Calculated properties

## (110)-oriented tetragonal Ga4GeSb2Se surface [I-42m]
r2SCAN meta-GGA results
surface energy per unit area: 0.56 J m⁻²